Crystal & Case & Method & Remark & Q$_{Bader}$ of C (ground state) [e] & Bader charge on C in the core-hole state, including the charge of the hole [e] & Adsorbate Bader electron gain in the core-hole state (overstates charge transfer) \\
\hline
SiO$_{2}$(101) (α-cristobalite, single SiOH: 4.9 nm⁻²) & C atom (in C2H4O; bonded to 3 H and C) of reacted MeCHO (turned into C2H5O2 (with OH from the slab, on Si)), adsorbed at an areal density of 0.61/nm² & r²SCAN on r²SCAN+rVV10 geometries & other products may be lower & 0.01 & -1.10 & 0.15 \\